{"compound": "clean TiN(100) slab versus an a-Si₃N₄ slab with mixed termination (4.3 NH₂ + 4.3 NH per nm²)", "system": "initial uptake of RuO4 after the inhibitor acetylacetone (enol) (100 Pa; a layer with a one-molecule gap in each cell wherever it stays), precursor partial pressure 10 Pa", "method": "transition-state theory on rev-vdW-DF2//r²SCAN+rVV10 (no better than guessing on published processes)", "remark": "this method missed its lab check on sticking probabilities; first steps on ideal surfaces, not a film's selectivity; one patch of a glass that a learned potential made; the limits are for a further step that takes 1 s or no time; the slab has a lower form; this approach missed its lab check on selectivity; uptake on TiN(100) is rough", "lower bound on log10 of the TiN(100):Si₃N₄ uptake-rate ratio at 350 °C": 7.8, "upper end of the estimated range of log10 of the TiN(100)-to-Si₃N₄ uptake rate ratio at 350 °C": 10.1}